Within HSEsol, a neutral Nb vacancy (site 1 of 5) in TaNb14Sb (P4/mmm) (32-atom cell) is found to have an average DOS within approximately ±0.4 eV of the Fermi level of 0.850 states/eV per atom.
trigonal Ti$_2$Sn$_2$SSe$_7$ (P3m1, No. 156) was studied in r2SCAN+D3(BJ), where its cell parameter a equals 3.681 angstrom and its c-axis lattice parameter equals 24.38 angstrom.
Within PBEsol, Nb substituting for Ge in pyrite-type GeN2 (Pa-3) (1 in 16) is found to have a M$_{tot}$ per cell of 1 μ_B and a maximum local spin moment of 0.494 μ_B.
Mn-site Nb in cubic MnAl$_{12}$ (Im-3, No. 204) (sublattice concentration 1/4) was studied in r2SCAN-L, where its substitution energy equals 0.26 eV.
Within DD-RSH-CAM, Si-site Rh (site 3 of 3) in HP2-SiS$_2$ (sublattice concentration 1/12) is found to have a theoretical largest gap near E$_F$ of 2.480 eV, a theoretical gap between the highest occupied and lowest unoccupied levels of 2.480 eV, a M$_{tot}$ per cell of 1 μ_B and a maximum local spin moment of 0.638 μ_B.
Within LDA, Zn-site Ga (site 5 of 7) in trigonal CdZn$_7$Te$_8$ (P3m1, No. 156) (sublattice concentration 1/21) (remark: doubtful: it includes the strain energy of another functional's geometry) is found to have a substitution energy of 1.12 eV.
As measured, Mg0.5Zn0.5O (alloy) has a band gap of 4.5 eV (film). orthorhombic MgZnO$_2$ (Pmmn, No. 59) was studied in DD-RSH-CAM, where its theoretical energy band gap equals 5.74 eV.
Within PBEsol, MgCdZn2O4 (I-4m2) is found to have a theoretical energy band gap of 0.29 eV.
tetragonal FeCo$_2$Pt (I-4m2, No. 119) was studied in r2SCAN, where its average DOS within approximately ±0.2 eV of the Fermi level equals 0.716 states/eV per atom, its average v$_F$ equals 3.993 10⁵ m/s, its spin polarization near the Fermi level equals -63.27 % and its maximum local spin moment equals 3.120 μ_B.
Within HSE06, the (001) surface of Co5Ni2 (C2/m) (10.8 Å film) is found to have a workfunction of 4.02 eV.
Within PBEsol+DMFT, Ti-site Zr in cubic HfTiMn$_4$ (F-43m, No. 216) (sublattice concentration 1/4) is found to have a largest paramagnetic-state d-shell local moment at long times of 0.916 μ_B and a largest unscreened (instantaneous) d-shell local moment of 2.240 μ_B.
P-site As in triclinic Ag$_2$HPS$_4$ (P1, No. 1) (sublattice concentration 1/4) was studied in PET-OMat-S (machine-learned potential), where its substitution energy equals 0.92 eV.
Within r2SCAN+SOC, tetragonal Y$_3$Ru$_2$Zn (P4/mmm, No. 123) is found to have an average DOS within approximately ±0.2 eV of the Fermi level of 0.611 states/eV per atom.
When AgAlS2 (chalcopyrite, I-42d) is measured, the band gap is 3.13 eV. Within GW (G₀W₀@PBE), orthorhombic AgAlS$_2$ (Pna2$_1$, No. 33) is found to have a theoretical minimum direct band gap of 3.163 eV.
Br substituting for F in elpasolite-type K2LiFeF6 (Fm-3m) (1 in 24) was studied in LDA+U, where its M$_{tot}$ per cell equals 20 μ_B and its maximum local spin moment equals 4.285 μ_B.
The (110) facet of cubic Ta$_2$WMn (Fm-3m, No. 225) (film thickness 11.1 Å) was studied in HSE06, where its theoretical energy band gap equals 0.00 eV.